Simulation summary

crystal	symmetry	method	enthalpy of formation [eV atom⁻¹]
ordered Ga₀.₅Al₀.₅P	P3m1, #156	DFT-PBEsol	-0.5
Ge₃Si₂C₃	P3m1, #156	PET-OMat-S (machine-learned potential)	0.4